Simulation summary

Ta5CN4 in P6_3/mmc, hexagonal, neutral carbon-site vacancy (VC), C-rich / r²SCAN / E_form 1.80 eV
Na2ThMoO6 in Pna2_1, orthorhombic, neutral oxygen-site vacancy (VO), O-rich / r²SCAN / E_form 4.90 eV
Ba2Si2Se in C2/c, neutral Se vacancy, Se-rich / r²SCAN / E_form 4.78 eV
LiSr4BiTe3 in Pnma, orthorhombic, neutral tellurium-site vacancy (VTe), Te-rich / r2SCAN+rVV10 / E_form 4.64 eV